Simulation summary

- tetragonal Y4RuPt3 (space group P4/mmm): DFT-r2SCAN electric field gradient Vzz at Ru 4.05 ×10²¹ V/m², EFG asymmetry parameter η at the Ru site 0.00, modulus of the ruthenium nuclear quadrupole coupling e²Qq/h 45.1 MHz, highest nuclear quadrupole resonance frequency of ruthenium 13.5 MHz
- hexagonal Ti6MoBi2 (space group P-62m): DFT-r2SCAN plasma energy 1.61 eV, root-mean-square Fermi velocity 1.60 ×10⁵ m/s, figure of merit ρ0λ 33.3 ×10⁻¹⁶ Ω m², lowest free-carrier plasma energy 1.41 eV, maximum plasma energy ħω_p 1.94 eV, ρλ product along the best axis 24.9 ×10⁻¹⁶ Ω m²
- HfPd14Al (space group P4/mmm): DFT-r2SCAN resistivity–mean free path product along the worst axis 13.3 ×10⁻¹⁶ Ω m²
- monoclinic RbAgCaCl4 (space group P2_1/m): r2SCAN+rVV10 mean atoms-in-molecules (AIM) basin volume for Rb 27.8 Å³, mean atoms-in-molecules (AIM) basin volume for Ag 21.6 Å³, mean atoms-in-molecules (AIM) basin volume for Ca 13.6 Å³, mean atoms-in-molecules (AIM) basin volume for Cl 31.6 Å³
- rhombohedral Ca2Ti7O16 (space group R-3): DFT-r2SCAN Pugh's ratio B/G 2.13, longitudinal sound velocity vL 8.90 km s⁻¹, shear wave velocity 4.78 km s⁻¹, Debye-averaged speed of sound 5.34 km s⁻¹, θ_Debye 728 K, minimum lattice thermal conductivity 2.2 W/mK
- orthorhombic In(SeO3)Cl (space group Pbca): r2SCAN+rVV10 m*e (∥ layers) 1.1 m0, electron density-of-states effective mass 1.9 m0, electron effective density of states (Nc) at 300 K 6.6e+19 cm⁻³, energy separation to the next conduction band 0.00 eV, effective mass (holes) 6.6 m0, hole effective mass parallel to the layers 4.5 m0
- gillardite (Cu3Ni(OH)6Cl2): r2SCAN+U theoretical minimum direct energy gap 2.17 eV
- orthorhombic RhPd3Zn4 (space group Pmmm): DFT-r2SCAN resistivity–mean free path product along the worst axis 19.1 ×10⁻¹⁶ Ω m²
- hexagonal K2PaF6 (space group P-62m): DFT-r2SCAN Pa-projected spin moment magnitude from a calculation with spin-orbit coupling 0.74 μ_B
- CsLiO (space group Cmce): r2SCAN + spin-orbit coupling valence-band spin-splitting energy 0.00 meV, valence-band spin-splitting constant 0.00 eV Å, energy separation of the spin-split conduction bands 0.00 meV, k-linear conduction-band spin-splitting coefficient 0.00 eV Å
- orthorhombic NaPd3Ge2 (space group Imma): DFT-r2SCAN real part of the dielectric function at 633 nm -0.17, absorptive part ε2 of the complex permittivity for 633 nm light 16
- rock-salt PaAs: DFT-r2SCAN bare conduction-electron plasma energy Ep 2.61 eV, ħω of the lowest plasmon 13.05 eV, solar absorptivity of the opaque material 53 %, visible light transmittance of a 10 nm film 56 %, absorptive part ε2 of the interband dielectric function averaged from 800 to 2500 nm 30
- monoclinic LiYMg2S4 (space group P2/m): r2SCAN shifted to the HSE06 gap theoretical E_onset − Eg 1.34 eV, optical absorption edge at 10 μm⁻¹ (direct transitions only) 4.33 eV, 589 nm absorption coefficient due to k-conserving transitions 0.00 per μm, maximum theoretical PV efficiency for a 0.5-micrometer-thick absorber (direct absorption only) 2.3 %
- orthorhombic LaIrPtGa5 (space group Imm2): DFT-r2SCAN resistivity–mean free path product along the worst axis 24.9 ×10⁻¹⁶ Ω m²
- Zr3Ir2PdZn3 (space group P-62m): DFT-r2SCAN Zr 4d partial density of states at the Fermi level per eV per Zr atom 0.99, Ir 5d partial density of states at the Fermi level per eV per Ir atom 0.37, Pd 4d partial density of states at the Fermi level per eV per Pd atom 0.15, Zn 3d partial density of states at the Fermi level per eV per Zn atom 0.011
- triclinic C16H20Mo6N6O22Zn (space group P-1): r2SCAN+rVV10 NN Zn–O separation 2.03 Å